{"compound": "Ir1 Na1 S2", "space_group": "R-3m, #166", "method": "optB88-vdW", "hole conductivity effective mass (directional harmonic mean) [mₑ]": 0.974}
{"compound": "Ba3 La4 Se9", "space_group": "R3, #146", "method": "TASK", "remark": "doubtful", "hole conductivity effective mass (directional harmonic mean) [mₑ]": 1.989}
{"compound": "Al2CO", "space_group": "R-3m", "method": "r²SCAN", "hole conductivity effective mass (directional harmonic mean) [mₑ]": 0.619}
{"compound": "Cd1 In2 S2 Se2", "space_group": "C2, #5", "method": "GGA-PBEsol", "hole conductivity effective mass (directional harmonic mean) [mₑ]": 0.273}
{"compound": "Br3 Cl1 Fr2 K2", "space_group": "Pm, #6", "method": "GGA-PBEsol", "remark": "doubtful", "hole conductivity effective mass (directional harmonic mean) [mₑ]": 1.532}
{"compound": "lithium thiogallate", "space_group": "P-4m2, #115", "method": "PBEsol+D3(BJ)", "remark": "doubtful", "hole conductivity effective mass (directional harmonic mean) [mₑ]": 0.625}
{"compound": "Cd1 K2 Te4 Th1", "space_group": "P2/m, #10", "method": "GGA-PBEsol", "hole conductivity effective mass (directional harmonic mean) [mₑ]": 0.529, "isotropic shear modulus μ (Hill approximation) [GPa]": 10.72, "Young's modulus E in the Hill approximation [GPa]": 28.45, "Hill-averaged Poisson ratio": 0.327, "speed of sound (longitudinal, polycrystalline) [km/s]": 2.755}
{"compound": "ordered AlP0.75As0.25", "space_group": "Pmm2, #25", "method": "sX-LDA", "remark": "doubtful", "hole conductivity effective mass (directional harmonic mean) [mₑ]": 0.352}
{"compound": "Au2 Cd1 Se3 Si1 Te1", "space_group": "Cm, #8", "method": "r²SCAN", "hole conductivity effective mass (directional harmonic mean) [mₑ]": 0.471}
{"compound": "half-Heusler HfCoBi", "space_group": "F-43m", "method": "r²SCAN", "hole conductivity effective mass (directional harmonic mean) [mₑ]": 0.363, "isotropic shear modulus μ (Hill approximation) [GPa]": 73.07, "Young's modulus E in the Hill approximation [GPa]": 186.2, "elastic stiffness coefficient c11 [GPa]": 265.6, "elastic stiffness coefficient c12 [GPa]": 73.04}
{"compound": "K1 Li2 Rb1 Te2", "space_group": "P4mm, #99", "method": "r²SCAN", "remark": "doubtful", "hole conductivity effective mass (directional harmonic mean) [mₑ]": 0.864}
{"compound": "In1 P2 Rb3", "space_group": "Ibam, #72", "method": "r²SCAN", "hole conductivity effective mass (directional harmonic mean) [mₑ]": 1.545}
{"compound": "As1 Rh4 Sb3 Se4", "space_group": "R3, #146", "method": "GGA-PBEsol", "hole conductivity effective mass (directional harmonic mean) [mₑ]": 0.329, "isotropic shear modulus μ (Hill approximation) [GPa]": 75.90, "Young's modulus E in the Hill approximation [GPa]": 191.9, "Γ-point frequency of the computational cell's topmost phonon branch [1/cm]": 257.8, "RhSbSe–RhAsSe mixing energy (P213 endmembers as reference) [meV/atom]": 18.11, "Hill-averaged Poisson ratio": 0.264}
{"compound": "Ba1 I1 Te1", "space_group": "Immm, #71", "method": "TPSS", "hole conductivity effective mass (directional harmonic mean) [mₑ]": 1.333}
{"compound": "Cs1 H1 I1 Rb3 Te1", "space_group": "Imm2, #44", "method": "r²SCAN", "remark": "doubtful", "hole conductivity effective mass (directional harmonic mean) [mₑ]": 1.633}
{"compound": "Ga4 In1 P3 Sb2", "space_group": "Cm, #8", "method": "GAM", "remark": "doubtful: the gap is so narrow that the bands may be inverted", "hole conductivity effective mass (directional harmonic mean) [mₑ]": 0.076}
{"compound": "ordered Mg0.2Cd0.8Te", "space_group": "I-4m2, #119", "method": "MGGAC", "hole conductivity effective mass (directional harmonic mean) [mₑ]": 0.365}
{"compound": "HgGaCl", "space_group": "P3m1", "method": "vdW-DF-cx", "hole conductivity effective mass (directional harmonic mean) [mₑ]": 0.499}
{"compound": "I1 La1 Na2 O6", "space_group": "R-3, #148", "method": "AM05", "hole conductivity effective mass (directional harmonic mean) [mₑ]": 2.095}
{"compound": "F4 Fr1 K3", "space_group": "Cmmm, #65", "method": "r²SCAN", "remark": "doubtful", "hole conductivity effective mass (directional harmonic mean) [mₑ]": 2.668}
{"compound": "Ag6 F8 Sr1", "space_group": "R-3, #148", "method": "r²SCAN", "remark": "doubtful: it relaxed to a cell whose proportions differ from the given one's by over 8%", "hole conductivity effective mass (directional harmonic mean) [mₑ]": 6.521, "isotropic shear modulus μ (Hill approximation) [GPa]": 6.60, "Young's modulus E in the Hill approximation [GPa]": 19.12, "elastic stiffness coefficient c11 [GPa]": 71.55, "elastic stiffness coefficient c12 [GPa]": 57.87}
{"compound": "ordered Zn0.2Cd0.8Se", "space_group": "I-4, #82", "method": "GGA-PBEsol", "hole conductivity effective mass (directional harmonic mean) [mₑ]": 0.150, "isotropic shear modulus μ (Hill approximation) [GPa]": 17.53, "Young's modulus E in the Hill approximation [GPa]": 47.47, "elastic stiffness coefficient c11 [GPa]": 73.17, "elastic stiffness coefficient c12 [GPa]": 42.06}
{"compound": "In3 Na1 P2 Se2", "space_group": "P-4m2, #115", "method": "OFR2", "hole conductivity effective mass (directional harmonic mean) [mₑ]": 0.367}
{"compound": "Bi1 Br6 Mg1 Rb1", "space_group": "P312, #149", "method": "LDA", "remark": "doubtful: it relaxed to a cell whose proportions differ from the given one's by over 8%", "hole conductivity effective mass (directional harmonic mean) [mₑ]": 2.520, "isotropic shear modulus μ (Hill approximation) [GPa]": 5.42, "Young's modulus E in the Hill approximation [GPa]": 14.58, "elastic stiffness coefficient c11 [GPa]": 34.49, "elastic stiffness coefficient c12 [GPa]": 21.52}